B19 WIr (Pmma) was studied in PBEsol, where its longest W–X distance (X = first-shell neighbor) equals 2.787 Å.